{"formula": "CoP", "sg": "No. 36", "xc": "DFT (r2SCAN)", "Co–P nearest-neighbor distance [Å]": 2.15}